Computed values

Ge4Se3S [#2], N replacing S (N(S)), an ordered alloy by DFT-HSE06 (remark: a lower state may be missing; a further charge may be stable; not checked against measurements) → q_max (stable charge states) 0.00 e, lowest stable defect charge state -1 e
Ge4SeS3 [P-1], Er on Ge's site, an ordered alloy, on the 2i site with 3 S neighbours at a mean 2.44 Å by DFT-HSE06 (remark: a further charge may be stable; this method missed its lab check) → q_max (stable charge states) 1 e, lowest stable defect charge state 0.00 e
BiSbTe3 [#10], Mn in an interstitial position (Mn(i)), an ordered alloy by r2SCAN+rVV10 with HSE06 band edges (remark: a lower state may be missing; a further charge may be stable; this method missed its lab check) → q_max (stable charge states) 2 e, lowest stable defect charge state 1 e
Mg3CdTe4 [P-43m], Sb on Te's site, an ordered alloy by r2SCAN+rVV10 with HSE06 band edges (remark: a charge may not be stable; this method missed its lab check) → q_max (stable charge states) 3 e
cubic boron arsenide, Mn in an interstitial position (Mn(i)) by r2SCAN with HSE06 band edges (remark: a lower state may be missing; a charge may not be stable) → q_max (stable charge states) 2 e
Zn4SeS3 [#215], Br replacing Se (Br(Se)), an ordered alloy by DD-RSH-CAM (remark: this method missed its lab check) → q_max (stable charge states) 1 e, lowest stable defect charge state 0.00 e
MgZnO2 (magnesium zinc oxide) [#26], Cl in an interstitial position (Cl(i)), an ordered alloy by DFT-HSE06 (remark: a lower state may be missing; a further charge may be stable; the guest may have taken a host atom's site; this method missed its lab check) → q_max (stable charge states) 1 e, lowest stable defect charge state -1 e
rhombohedral perovskite lanthanum aluminate, vanadium replacing Al by r2SCAN with HSE06 band edges (remark: this method missed its lab check) → q_max (stable charge states) 2 e, lowest stable defect charge state -1 e
Al4Sb3As [#215], Be replacing Al (Be(Al)), an ordered alloy by DD-RSH-CAM (remark: this method missed its lab check) → q_max (stable charge states) 0.00 e, lowest stable defect charge state -1 e
ferroelectric lithium niobate, Ar in an interstitial position (Ar(i)) by DD-RSH-CAM (remark: the carriers may be the host's own; a lower state may be missing; the guest may have taken a host atom's site; a further charge may be stable; this method missed its lab check) → q_max (stable charge states) 4 e, lowest stable defect charge state 0.00 e
GaAl3P4 (gallium aluminum phosphide) [#215], Sb replacing Ga (Sb(Ga)), an ordered alloy by r2SCAN with HSE06 band edges → q_max (stable charge states) 2 e, lowest stable defect charge state 0.00 e
In3AlAs4 (indium aluminum arsenide) [#215], K in an interstitial position (K(i)), an ordered alloy by DFT-HSE06 (remark: a lower state may be missing; this method missed its lab check) → q_max (stable charge states) 1 e, lowest stable defect charge state 0.00 e
Ga3AlP4 (gallium aluminum phosphide) [#215], La replacing Ga (La(Ga)), an ordered alloy by r2SCAN with HSE06 band edges (remark: a charge may not be stable) → q_max (stable charge states) 1 e, lowest stable defect charge state 0.00 e
Cl adatom on a freestanding GaTe monolayer by DFT-HSE06 → upper end of the range of stable charges 1 e, lowest thermodynamically stable charge state -1 e
zinc-blende CdTe [F-43m], Li on Cd's site by DD-RSH-CAM (remark: a charge may not be stable; a further charge may be stable; this method missed its lab check) → q_max (stable charge states) 1 e, lowest stable defect charge state -1 e
orthorhombic germanium(II) selenide, Er substitutional on Ge by r2SCAN+rVV10 with HSE06 band edges (remark: a further charge may be stable; this method missed its lab check) → q_max (stable charge states) 1 e, lowest stable defect charge state 0.00 e